DFT results

C13H10Cl5NO (No. 2)
functional: r2SCAN+rVV10
electrons per atom (filled shells, C 2p): 2.7
band centre from the valence band top (filled shells, C 2p): -5.13 eV
electrons per atom (filled shells, H 1s): 0.6
band centre from the valence band top (filled shells, H 1s): -5.42 eV
electrons per atom (filled shells, O 2p): 4.7
band centre from the valence band top (filled shells, O 2p): -4.75 eV

intermetallic CaZrIr2Al (No. 119)
functional: DFT (r2SCAN)
elastic constant (C11): 151 GPa
elastic constant (C12): 107 GPa
elastic constant (C13): 107 GPa
elastic constant (C33): 216 GPa
elastic constant (C44): 26.5 GPa
elastic constant (C66): 66.5 GPa

C14H13BrCl2N2O2PtS (No. 2)
functional: r2SCAN+rVV10
electrons per atom (filled shells, C 2p): 2.7
band centre from the valence band top (filled shells, C 2p): -5.33 eV
electrons per atom (filled shells, O 2p): 4.5
band centre from the valence band top (filled shells, O 2p): -4.74 eV
electrons per atom (filled shells, S 3p): 2.4
band centre from the valence band top (filled shells, S 3p): -6.50 eV

intermetallic LaY2Ga4 (No. 71)
functional: DFT (r2SCAN)
electrons per atom (filled shells, La 5d): 2.0
band centre from the Fermi level (filled shells, La 5d): -1.80 eV
electrons per atom (filled shells, La 4f): 0.1
band centre from the Fermi level (filled shells, La 4f): -1.33 eV
electrons per atom (filled shells, Y 4d): 1.9
band centre from the Fermi level (filled shells, Y 4d): -1.60 eV

(NH3OH)3PO4 (R3c)
functional: r2SCAN+rVV10
field gradient Vzz (N): 9.25 ×10²¹ V/m²
field gradient's asymmetry (N): 0.18
quadrupole coupling size (N): 4.57 MHz
highest NQR line (N): 3.63 MHz
field gradient Vzz (P): -0.27 ×10²¹ V/m²
field gradient's asymmetry (P): 0.00

intermetallic Mn2Rh3Sn (No. 65)
functional: DFT (r2SCAN)
sizes of spin moments (with spin-orbit coupling, Mn): 4.01 μB
sizes of spin moments (with spin-orbit coupling, Rh): 0.47 μB
net spin moment (with spin-orbit coupling): 9.41 μB per formula unit

intermetallic YScRu4 (No. 216)
functional: r2SCAN with spin–orbit coupling
spin magnetisation: 0.09 T

intermetallic NiPd2Cu6 (No. 12)
functional: DFT (r2SCAN)
net magnetic moment: 0.0 μB/atom